Crystal & Space group & System & Theory & Seebeck coefficient at 300 K and a carrier concentration of 1e+18 cm⁻³ [μV K⁻¹] & Seebeck coefficient at 300 K and a carrier concentration of 1e+19 cm⁻³ [μV K⁻¹] & Seebeck coefficient at 300 K and a carrier concentration of 1e+20 cm⁻³ [μV K⁻¹] & Seebeck coefficient at 300 K and a carrier concentration of 1e+21 cm⁻³ [μV K⁻¹] \\
\hline
SrS3 & Aea2 & holes & HSE06 + spin-orbit coupling & 450 & 257 & 95 & 24 \\